Relaxed structures from a DFT study of a Ga vacancy near the interface of SiO2 on the polar faces of Al0.25Ga0.75N

They can include metastable forms and reference structures, such as a clean host or a free molecule. Learned potentials proposed many of the starting structures, and made any amorphous part.

A periodic cell (Al20Ga58H6N75O73Si33, charge +3), relaxed in r2SCAN:
265
Lattice="11.4786 0 0 -0.4415 11.4701 0 0.8757 -0.6175 24.9292" pbc="T T T"
N 2.305 8.82 0.424
N 8.499 7.118 0.466
N 4.583 11.041 0.526
N 5.391 7.91 0.612
N 9.416 4.136 0.673
N 6.232 4.883 0.723
N 3.289 5.71 0.686
N 0.168 6.426 0.678
N 1.873 0.413 0.84
N 7.23 1.933 0.84
N 1.045 3.396 0.825
N 10.786 9.519 0.806
N 10.395 1.166 0.906
N 4.13 2.688 0.927
N 7.773 10.299 0.939
Ga 6.729 0.128 1.194
Ga 8.022 5.353 1.187
Ga 1.926 7.022 1.233
Ga 10.31 7.683 1.157
Ga 7.174 8.433 1.15
Ga 4.084 9.283 1.174
Al 1.079 10.056 1.236
Ga 3.728 0.844 1.262
Ga 11.165 4.688 1.311
Al 5.005 6.16 1.335
Al 9.565 10.868 1.282
Al 0.615 1.668 1.43
Ga 9.021 2.388 1.389
Ga 2.792 3.976 1.398
Ga 5.894 3.174 1.481
N 6.765 0.104 3.247
N 8.039 5.433 3.238
N 5.013 6.21 3.236
N 1.98 7.013 3.239
N 10.286 7.722 3.202
N 7.143 8.45 3.163
N 4.118 9.23 3.177
N 1.117 9.982 3.174
N 9.501 10.801 3.234
N 3.736 0.853 3.257
N 0.639 1.651 3.303
N 8.98 2.404 3.346
N 2.815 3.998 3.339
N 11.175 4.692 3.274
Ga 7.685 10.275 3.263
N 5.916 3.204 3.402
Ga 8.511 7.218 3.598
Ga 1.962 0.33 3.842
Ga 0.191 6.473 3.845
Ga 10.817 9.506 3.805
Ga 10.342 1.132 3.877
Ga 7.214 1.875 3.934
Ga 4.119 2.652 3.919
Ga 1.048 3.442 3.929
Ga 9.411 4.206 3.912
Al 6.306 4.98 3.896
Al 3.276 5.747 3.893
Al 5.404 7.979 3.857
Al 2.405 8.759 3.861
Ga 4.572 11.009 3.873
N 5.349 8.006 5.706
N 1.927 0.353 5.8
N 10.323 1.123 5.829
N 6.335 4.995 5.801
N 3.25 5.747 5.796
N 0.195 6.462 5.835
N 2.429 8.748 5.796
N 10.818 9.515 5.776
N 7.201 1.854 5.883
N 4.114 2.654 5.868
N 0.996 3.467 5.865
N 9.446 4.236 5.871
N 4.591 11.019 5.856
N 8.299 7.445 5.978
N 7.634 8.351 6.291
Al 1.988 6.986 6.422
Ga 3.656 0.867 6.486
Ga 0.66 1.674 6.485
Ga 8.989 2.39 6.479
Ga 5.858 3.232 6.497
Ga 2.791 3.982 6.468
Al 11.197 4.708 6.478
Ga 5.034 6.314 6.514
Al 4.208 9.236 6.462
Ga 1.168 10.045 6.476
Al 6.481 0.348 6.624
Ga 8.023 5.277 6.622
Ga 10.571 7.815 6.584
Ga 9.811 10.88 6.579
N 11.202 4.679 8.349
N 1.945 6.97 8.311
N 6.771 0.119 8.398
N 3.688 0.891 8.429
N 0.66 1.58 8.415
N 8.995 2.394 8.381
N 5.883 3.235 8.439
N 2.824 3.924 8.395
N 10.314 7.778 8.441
N 4.194 9.239 8.373
N 1.084 10.1 8.429
N 9.462 10.774 8.393
N 8.055 5.444 8.499
N 5.072 6.248 8.501
N 7.171 8.461 8.565
Ga 10.325 1.134 9.036
Al 4.127 2.684 8.969
Ga 0.169 6.452 9.005
Ga 2.406 8.752 8.962
Ga 7.664 10.24 9.004
Al 1.977 0.379 9.094
Ga 7.233 1.942 9.083
Ga 1.055 3.399 9.071
Ga 9.457 4.17 9.07
Ga 3.287 5.696 9.06
Ga 4.545 11.027 9.088
Al 6.313 4.966 9.181
Ga 8.523 7.259 9.156
Al 5.452 8.012 9.161
Ga 10.821 9.545 9.175
N 4.109 2.739 10.791
N 10.32 1.125 10.911
N 0.183 6.498 10.905
N 2.377 8.693 10.886
N 7.726 10.312 10.918
N 2.021 0.405 11.023
N 7.272 1.932 11.004
N 1.009 3.314 11.001
N 9.455 4.107 10.957
N 3.218 5.73 11.033
N 4.549 11.036 11.043
N 6.334 4.941 11.117
N 8.579 7.243 11.084
N 10.853 9.598 11.127
N 5.356 8.088 11.163
Al 1.9 6.963 11.28
Ga 6.82 0.116 11.543
Ga 3.837 1.029 11.587
Al 0.577 1.545 11.604
Al 9.041 2.379 11.607
Ga 5.83 3.098 11.628
Ga 11.219 4.676 11.571
Ga 9.445 10.844 11.628
Ga 2.77 3.901 11.68
Ga 8.178 5.415 11.705
Ga 7.235 8.551 11.692
Al 3.964 9.343 11.696
Ga 1.218 10.074 11.666
Ga 4.99 6.232 11.835
Ga 10.357 7.744 11.808
O 5.057 1.964 13.043
O 2.648 9.806 13.12
O 11.733 0.927 13.203
H 2.813 3.775 13.194
O 6.972 -0.054 13.305
O 9.344 2.129 13.283
O 11.414 5.164 13.292
H 10.6 7.883 13.312
O 8.721 5.235 13.399
O 7.553 8.921 13.453
O 4.987 6.026 13.643
O 9.108 11.032 13.738
Si 10.325 1.078 14.005
Si 7.511 10.405 14.066
Si 10.105 5.239 14.229
O 3.253 7.71 14.538
Si 5.201 2.282 14.668
Si 2.998 9.294 14.694
O 6.387 3.416 14.75
O 4.407 10.039 14.883
Si 4.115 6.377 14.962
O 3.73 2.739 15.151
O 10.168 3.991 15.236
O 2.974 5.248 15.238
O 10.104 6.563 15.189
O 10.645 1.45 15.534
O 5.61 1.015 15.562
O 6.92 10.472 15.576
O 1.156 3.236 15.699
Si 2.683 3.766 15.838
O 1.908 9.561 15.847
O 7.747 5.619 15.875
Si 5.367 10.914 15.858
Si 11.075 2.955 16.05
Si 7.11 4.106 16.052
O 5.003 6.641 16.327
Si 8.942 6.691 16.295
O 8.645 8.291 16.523
O 8.118 3.047 16.744
O 10.93 9.671 16.654
O 5.887 4.318 17.1
Si 0.971 9.41 17.186
O 4.848 10.568 17.337
O 2.968 3.809 17.403
Si 9.482 9.413 17.361
O 10.608 3.08 17.604
Si 5.559 5.808 17.648
O 8.627 10.769 17.634
O 9.45 6.197 17.752
O 1.085 7.944 17.913
Si 9.044 2.997 18.087
O 1.422 10.544 18.276
O 6.894 6.312 18.472
O 4.367 5.676 18.722
Si 3.12 4.637 18.759
Si 5.356 -0.442 18.887
O 8.849 1.617 18.884
Si 8.396 5.804 18.92
O 9.887 8.937 18.868
Si 8.461 0.063 18.952
O 1.809 5.554 19.007
O 6.887 -0.068 19.139
O 4.475 0.909 19.112
O 8.546 4.193 19.08
Si 1.373 7.085 19.279
Si 1.676 -0.347 19.793
O 3.397 3.462 19.823
O 4.442 9.745 19.783
O 2.088 1.205 19.984
Si 3.574 1.879 20.067
O 2.583 7.834 20.05
Si 9.936 9.872 20.2
O 8.865 6.53 20.289
O 11.554 6.942 20.266
O 8.643 10.82 20.277
O 11.189 10.882 20.251
Si 3.263 9.137 20.708
O 2.154 10.306 20.85
Si 10.158 7.166 21.024
O 9.98 8.75 21.358
O 4.333 1.912 21.502
O 5.83 -0.23 22.02
O 3.661 8.707 22.249
O 10.114 6.468 22.537
Si 5.259 1.165 22.556
O 6.191 8.606 23.071
O 5.352 4.176 23.211
O 1.558 7.301 23.226
O 11.491 4.25 23.269
O 2.744 4.66 23.323
O 7.386 6.222 23.346
O 6.455 1.928 23.368
O 10.153 1.901 23.369
O 8.796 4.147 23.408
Ga 5.97 10.329 23.433
O 1.552 0.869 23.458
O 4.65 6.596 23.48
Si 2.701 8.372 23.519
Ga 1.197 5.558 23.619
Si 8.953 6.667 23.63
O 4.151 0.605 23.704
Ga 7.02 3.709 23.679
O 8.721 8.277 23.677
O 1.97 9.838 23.694
O 7.719 10.863 23.683
Ga 11.29 0.614 23.833
Si 10.216 3.45 23.772
Si 4.193 5.058 23.804
Si 6.127 7.207 23.751
O 10.326 10.337 23.777
Si 2.72 -0.071 23.992
Si 8.844 9.816 24.04
H 8.074 1.332 24.742
H 1.952 2.779 24.727
H 11.652 8.963 24.71
H 5.112 2.12 24.842

A periodic cell (Al20Ga58H6N75O73Si33, charge +3), relaxed in r2SCAN:
265
Lattice="11.4786 0 0 -0.4415 11.4701 0 0.8757 -0.6175 24.9292" pbc="T T T"
N 8.515 7.14 0.488
N 2.326 8.816 0.463
N 4.645 11.041 0.606
N 9.436 4.113 0.694
N 3.321 5.7 0.738
N 0.193 6.416 0.702
N 5.432 7.911 0.685
N 6.242 4.869 0.766
N 1.899 0.401 0.877
N 10.386 1.095 0.944
N 7.235 1.873 0.891
N 1.057 3.371 0.855
N 10.767 9.552 0.858
N 7.796 10.313 0.857
N 4.146 2.679 0.959
Ga 10.341 7.695 1.132
Ga 8.04 5.343 1.153
Ga 7.216 8.513 1.21
Ga 4.114 9.282 1.216
Ga 3.76 0.83 1.292
Ga 11.183 4.672 1.321
Ga 1.952 7.018 1.252
Al 1.079 10.053 1.256
Ga 6.803 0.054 1.368
Al 0.607 1.633 1.449
Ga 9.03 2.352 1.398
Ga 2.804 3.96 1.427
Al 5.04 6.166 1.385
Ga 5.919 3.14 1.5
Al 9.486 10.831 1.452
N 8.062 5.404 3.242
N 10.327 7.704 3.207
N 7.2 8.45 3.236
N 1.129 9.968 3.199
N 3.743 0.845 3.284
N 0.63 1.627 3.327
N 11.195 4.672 3.285
N 5.054 6.237 3.319
N 2.007 7.005 3.262
N 4.16 9.204 3.268
N 6.805 0.039 3.351
N 8.987 2.377 3.358
N 5.93 3.186 3.425
N 2.831 3.999 3.373
N 9.431 10.751 3.353
Ga 8.556 7.184 3.487
Ga 0.22 6.45 3.834
Ga 10.82 9.499 3.831
Ga 1.966 0.322 3.86
Ga 10.334 1.094 3.924
Ga 4.131 2.642 3.934
Ga 1.057 3.414 3.943
Ga 9.432 4.17 3.895
Al 6.334 4.956 3.904
Al 3.301 5.749 3.909
Al 5.497 8 3.899
Al 2.419 8.753 3.879
Ga 4.575 11.019 3.929
Ga 7.224 1.843 3.966
Ga 7.657 10.198 3.953
N 1.928 0.348 5.813
N 6.344 4.973 5.808
N 3.326 5.795 5.821
N 0.242 6.428 5.829
N 2.454 8.742 5.817
N 10.792 9.505 5.789
N 10.286 1.03 5.867
N 7.195 1.788 5.909
N 4.107 2.659 5.878
N 1.005 3.436 5.88
N 9.468 4.196 5.857
N 5.65 8.187 5.94
N 4.559 11.043 5.897
N 7.454 10.046 6.018
Al 2.016 6.988 6.434
Al 6.691 0.062 6.531
Ga 3.671 0.867 6.498
Ga 0.603 1.606 6.485
Ga 8.983 2.316 6.471
Ga 5.867 3.13 6.499
Ga 2.8 3.977 6.468
Al 11.211 4.68 6.47
N 7.074 8.611 6.541
Al 4.157 9.323 6.508
Ga 1.114 10.065 6.476
Ga 9.404 10.69 6.484
Ga 8.018 5.114 6.622
Ga 5.1 6.287 6.56
Ga 10.672 7.815 6.555
N 7.062 8.582 8.129
N 11.182 4.679 8.339
N 1.918 6.98 8.316
N 6.716 0.149 8.398
N 3.646 0.916 8.441
N 0.634 1.585 8.419
N 8.965 2.4 8.375
N 5.854 3.253 8.438
N 2.805 3.947 8.396
N 10.276 7.78 8.378
N 4.131 9.275 8.391
N 1.049 10.107 8.428
N 9.426 10.771 8.385
N 8.025 5.447 8.458
N 5.061 6.273 8.515
Ga 10.302 1.112 8.996
Al 4.099 2.697 8.969
Ga 0.134 6.449 8.984
Ga 8.47 7.288 8.971
Ga 2.348 8.769 8.973
Ga 7.627 10.338 8.955
Al 1.946 0.389 9.088
Ga 7.19 1.938 9.054
Ga 1.034 3.394 9.058
Ga 9.448 4.157 9.056
Ga 3.253 5.707 9.069
Al 5.369 8.052 9.113
Ga 10.771 9.582 9.131
Ga 4.519 11.084 9.078
Al 6.286 4.962 9.178
N 4.075 2.755 10.793
N 10.278 1.126 10.884
N 9.422 4.117 10.94
N 0.129 6.515 10.877
N 8.478 7.284 10.906
N 2.332 8.696 10.893
N 7.665 10.293 10.858
N 1.983 0.412 11.019
N 7.236 1.937 10.985
N 0.975 3.324 10.991
N 3.177 5.746 11.033
N 4.503 11.052 11.036
N 6.303 4.948 11.102
N 5.327 8.107 11.089
N 10.812 9.602 11.092
Al 1.847 6.97 11.286
Ga 6.774 0.123 11.513
Ga 3.796 1.041 11.587
Al 0.533 1.55 11.581
Al 9.002 2.378 11.577
Ga 5.802 3.097 11.621
Ga 11.187 4.686 11.557
Ga 8.148 5.446 11.636
Ga 9.399 10.844 11.583
Ga 2.734 3.907 11.681
Ga 10.271 7.761 11.712
Ga 7.185 8.562 11.653
Al 3.92 9.365 11.678
Ga 1.172 10.086 11.657
Ga 4.959 6.241 11.806
O 5.03 1.959 13.033
O 2.624 9.816 13.115
O 11.695 0.933 13.179
H 2.78 3.787 13.194
H 10.354 7.849 13.234
O 6.944 -0.072 13.268
O 9.296 2.129 13.254
O 11.438 5.207 13.264
O 8.752 5.375 13.319
O 7.523 8.91 13.408
O 4.982 6.059 13.614
O 9.075 11.029 13.697
Si 10.284 1.083 13.973
Si 7.485 10.394 14.032
Si 10.115 5.292 14.186
O 3.237 7.714 14.518
Si 5.184 2.279 14.657
O 6.37 3.419 14.716
Si 2.981 9.298 14.687
Si 4.109 6.387 14.943
O 4.39 10.043 14.875
O 3.714 2.734 15.143
O 10.141 4.002 15.149
O 2.98 5.246 15.217
O 10.125 6.578 15.191
O 5.607 1.014 15.549
O 10.609 1.468 15.498
O 6.905 10.46 15.544
O 1.131 3.259 15.653
Si 2.664 3.769 15.819
O 7.756 5.613 15.832
O 1.899 9.551 15.848
Si 5.358 10.911 15.849
Si 11.045 2.98 15.993
Si 7.103 4.108 16.018
O 4.999 6.649 16.305
Si 8.942 6.688 16.279
O 8.637 8.286 16.502
O 10.928 9.664 16.648
O 8.103 3.039 16.702
O 5.879 4.323 17.062
Si 0.965 9.396 17.19
Si 9.475 9.405 17.347
O 4.855 10.561 17.331
O 2.934 3.803 17.387
O 10.585 3.116 17.547
Si 5.549 5.807 17.626
O 8.613 10.758 17.608
O 9.439 6.187 17.735
O 1.074 7.927 17.912
Si 9.029 2.993 18.047
O 1.429 10.526 18.277
O 6.886 6.308 18.446
Si 3.112 4.618 18.749
O 4.357 5.66 18.695
O 8.857 1.609 18.837
Si 5.361 -0.458 18.888
Si 8.464 0.057 18.932
Si 8.383 5.792 18.902
O 9.875 8.926 18.851
O 8.519 4.179 19.044
O 1.806 5.537 19.012
O 6.89 -0.072 19.135
O 4.476 0.889 19.112
Si 1.367 7.069 19.282
Si 1.683 -0.37 19.798
O 3.407 3.439 19.805
O 4.448 9.727 19.781
O 2.092 1.184 19.991
O 2.581 7.822 20.041
Si 3.58 1.858 20.073
Si 9.933 9.854 20.19
O 11.197 10.851 20.246
O 8.86 6.498 20.276
O 11.549 6.919 20.267
O 8.654 10.82 20.252
Si 3.27 9.116 20.712
O 2.166 10.289 20.855
Si 10.147 7.137 21.022
O 9.963 8.721 21.333
O 4.341 1.889 21.507
O 5.813 -0.265 22.067
O 3.662 8.665 22.245
O 10.1 6.444 22.537
Si 5.258 1.145 22.575
O 5.371 4.166 23.241
O 6.165 8.623 23.17
O 11.5 4.251 23.294
O 1.573 7.291 23.267
O 6.459 1.906 23.384
O 10.199 1.877 23.4
O 2.774 4.65 23.374
O 7.398 6.222 23.397
O 1.567 0.867 23.524
O 8.804 4.103 23.451
O 4.677 6.59 23.545
Si 2.723 8.363 23.537
Ga 6.042 10.366 23.496
O 8.228 -0.575 23.581
Ga 1.221 5.543 23.642
Si 8.961 6.7 23.645
O 8.728 8.292 23.634
O 10.37 10.304 23.64
O 4.161 0.616 23.742
Ga 7.031 3.675 23.704
O 2.007 9.832 23.721
Si 10.238 3.423 23.793
Si 6.151 7.212 23.82
Ga 11.301 0.555 23.86
Si 4.224 5.049 23.851
Si 2.74 -0.076 24.033
Si 8.885 9.836 23.995
H 8.066 1.213 24.793
H 1.971 2.74 24.758
H 11.577 9.069 24.768
H 5.118 2.106 24.872

A periodic cell (Al20Ga58H6N75O73Si33, charge +4, net moment 1 μB), relaxed in r2SCAN:
265
Lattice="11.4786 0 0 -0.4415 11.4701 0 0.8757 -0.6175 24.9292" pbc="T T T"
N 2.31 8.815 0.4
N 8.522 7.148 0.469
N 5.399 7.913 0.611
N 4.636 11.054 0.55
N 9.425 4.146 0.703
N 3.311 5.696 0.702
N 0.184 6.422 0.683
N 1.885 0.4 0.845
N 1.046 3.376 0.843
N 6.287 4.938 0.765
N 10.768 9.54 0.833
N 7.793 10.313 0.833
N 10.378 1.114 0.92
N 7.236 1.903 0.851
N 4.149 2.687 0.891
Ga 1.934 7.02 1.24
Ga 10.328 7.695 1.188
Ga 7.201 8.493 1.163
Ga 4.086 9.296 1.156
Al 1.072 10.049 1.242
Ga 6.8 0.078 1.303
Ga 3.748 0.84 1.261
Ga 11.185 4.686 1.336
Ga 8.085 5.407 1.273
Al 0.6 1.64 1.438
Ga 9.033 2.376 1.397
Ga 5.919 3.179 1.441
Ga 2.795 3.953 1.411
Al 5.014 6.18 1.363
Al 9.508 10.836 1.396
N 7.106 8.444 3.103
N 1.987 7.011 3.245
N 10.296 7.732 3.205
N 4.115 9.235 3.166
N 1.147 9.987 3.167
N 6.81 0.062 3.316
N 3.757 0.859 3.251
N 0.637 1.634 3.312
N 2.82 3.986 3.347
N 11.187 4.689 3.291
N 8.061 5.466 3.285
N 5.007 6.2 3.253
N 9.474 10.767 3.299
N 8.991 2.402 3.356
N 5.934 3.209 3.376
Ga 8.492 7.28 3.721
Ga 7.675 10.181 3.7
Ga 1.978 0.332 3.849
Al 5.403 7.978 3.764
Ga 10.865 9.511 3.839
Ga 10.34 1.108 3.907
Ga 7.227 1.873 3.937
Ga 4.14 2.655 3.914
Ga 1.046 3.424 3.941
Ga 9.422 4.206 3.918
Al 6.326 4.981 3.896
Al 3.266 5.738 3.898
Ga 0.182 6.48 3.862
Al 2.411 8.76 3.862
Ga 4.582 11.013 3.879
N 8.64 8.232 5.559
N 8.291 9.428 5.558
N 5.232 7.976 5.675
N 1.972 0.375 5.804
N 6.343 5.004 5.81
N 3.25 5.754 5.807
N 0.183 6.474 5.848
N 2.476 8.743 5.8
N 10.994 9.556 5.8
N 10.32 1.067 5.853
N 7.205 1.864 5.892
N 4.129 2.669 5.865
N 0.994 3.452 5.877
N 9.459 4.215 5.879
N 4.609 11.021 5.87
Al 1.963 6.998 6.43
Ga 3.67 0.891 6.498
Ga 0.639 1.632 6.489
Ga 9.017 2.341 6.486
Ga 5.859 3.217 6.508
Ga 2.78 3.969 6.475
Al 11.209 4.717 6.482
Ga 10.476 7.86 6.522
Al 4.165 9.289 6.507
Ga 1.201 10.074 6.498
Ga 9.655 10.733 6.503
Al 6.498 0.354 6.633
Ga 5.013 6.253 6.557
Ga 8.015 5.135 6.666
N 1.952 6.976 8.318
N 6.779 0.127 8.41
N 3.706 0.9 8.44
N 0.674 1.58 8.423
N 9.003 2.391 8.389
N 5.891 3.247 8.448
N 2.831 3.926 8.401
N 11.21 4.683 8.355
N 10.314 7.789 8.424
N 4.207 9.243 8.398
N 9.474 10.768 8.39
N 8.059 5.444 8.506
N 5.074 6.259 8.524
N 1.113 10.112 8.453
N 7.156 8.491 8.763
Ga 10.345 1.109 9.023
Al 4.133 2.691 8.986
Ga 0.166 6.47 8.99
Ga 2.398 8.755 8.983
Ga 7.702 10.316 9.036
Al 1.989 0.386 9.107
Ga 7.243 1.954 9.096
Ga 1.057 3.394 9.075
Ga 9.484 4.154 9.083
Ga 3.269 5.694 9.078
Ga 8.576 7.241 9.149
Ga 4.552 11.04 9.114
Al 6.311 4.968 9.209
Ga 10.829 9.558 9.159
Al 5.389 8.005 9.255
N 4.111 2.743 10.805
N 10.319 1.12 10.907
N 0.176 6.503 10.898
N 2.378 8.688 10.902
N 7.72 10.31 10.945
N 2.025 0.411 11.036
N 7.271 1.932 11.015
N 1.006 3.316 11.007
N 9.454 4.106 10.966
N 3.212 5.729 11.046
N 6.331 4.941 11.133
N 8.565 7.244 11.077
N 10.855 9.595 11.126
N 4.546 11.036 11.061
N 5.337 8.084 11.21
Al 1.891 6.962 11.296
Ga 6.808 0.124 11.565
Ga 3.833 1.034 11.61
Al 0.572 1.544 11.61
Al 9.046 2.371 11.611
Ga 5.828 3.093 11.647
Ga 11.221 4.682 11.575
Ga 9.46 10.844 11.645
Ga 2.763 3.897 11.692
Ga 8.175 5.408 11.71
Ga 7.227 8.546 11.717
Al 3.947 9.351 11.734
Ga 1.212 10.079 11.668
Ga 10.359 7.75 11.798
Ga 4.978 6.217 11.868
O 5.053 1.943 13.049
O 2.638 9.807 13.123
O 11.724 0.91 13.202
H 2.81 3.77 13.205
O 6.972 -0.069 13.319
O 9.338 2.115 13.286
O 11.42 5.184 13.292
H 10.536 7.867 13.315
O 8.727 5.254 13.398
O 7.554 8.905 13.47
O 4.996 5.994 13.666
O 9.105 11.019 13.747
Si 10.32 1.068 14.012
Si 7.512 10.39 14.081
Si 10.111 5.244 14.233
O 3.256 7.694 14.514
Si 5.193 2.263 14.678
Si 2.985 9.274 14.689
O 6.384 3.39 14.752
O 4.395 10.019 14.875
Si 4.11 6.363 14.972
O 3.723 2.73 15.148
O 10.167 3.981 15.22
O 2.962 5.241 15.24
O 10.102 6.558 15.203
O 10.64 1.442 15.539
O 5.591 0.992 15.571
O 6.904 10.452 15.583
O 1.15 3.227 15.691
Si 2.675 3.756 15.834
O 1.874 9.527 15.82
O 7.742 5.595 15.872
Si 5.351 10.889 15.857
Si 11.07 2.95 16.048
Si 7.105 4.084 16.055
O 4.991 6.631 16.339
Si 8.925 6.674 16.298
O 8.6 8.268 16.509
O 10.886 9.639 16.626
O 8.115 3.025 16.742
O 5.88 4.302 17.099
Si 0.926 9.367 17.149
Si 9.439 9.391 17.342
O 4.819 10.526 17.33
O 2.964 3.796 17.399
O 10.605 3.084 17.599
O 8.592 10.752 17.618
Si 5.555 5.791 17.654
O 9.437 6.187 17.757
O 1.047 7.903 17.87
Si 9.043 2.979 18.085
O 1.382 10.49 18.243
O 6.888 6.292 18.482
Si 3.107 4.634 18.75
O 4.365 5.656 18.732
O 9.839 8.906 18.846
Si 5.324 -0.429 18.859
Si 8.431 0.056 18.933
O 8.867 1.596 18.879
Si 8.39 5.781 18.925
O 4.419 0.914 19.049
O 1.802 5.553 18.997
O 6.846 -0.014 19.102
O 8.535 4.17 19.078
Si 1.354 7.081 19.251
Si 1.605 -0.372 19.737
O 1.979 1.198 19.84
O 3.357 3.451 19.818
O 4.425 9.796 19.819
Si 3.459 1.855 19.967
O 2.558 7.865 20.006
O 11.548 6.938 20.249
Si 9.878 9.843 20.176
O 11.128 10.856 20.21
O 8.863 6.481 20.309
O 8.576 10.779 20.255
Si 3.219 9.16 20.692
O 2.111 10.338 20.823
Si 10.157 7.147 21.014
O 9.944 8.725 21.334
O 4.105 1.776 21.46
O 5.92 -0.206 22.024
O 3.615 8.726 22.239
Si 5.083 1.079 22.463
O 10.159 6.474 22.544
O 6.117 8.605 23.083
O 6.297 1.958 23.169
O 1.584 7.245 23.201
O 5.401 4.004 23.321
O 11.561 4.191 23.291
O 2.788 4.586 23.337
O 10.139 1.891 23.435
O 8.903 4.203 23.371
O 7.408 6.179 23.374
O 4.747 6.463 23.417
O 1.531 0.875 23.498
Si 2.66 8.373 23.507
Ga 6.018 10.34 23.485
Ga 1.241 5.516 23.634
Si 9.015 6.689 23.646
O 8.664 8.268 23.612
O 10.344 10.306 23.622
O 7.758 10.877 23.567
O 4.123 0.484 23.671
Ga 7.146 4.156 23.736
O 1.887 9.809 23.698
Ga 11.263 0.566 23.842
Si 10.267 3.439 23.81
Si 4.223 4.98 23.839
Si 6.135 7.212 23.77
Si 2.664 -0.11 24.01
Si 8.867 9.82 23.972
H 1.942 2.754 24.745
H 11.595 9.022 24.74
H 8.129 1.259 24.754
H 5.1 2.131 24.805
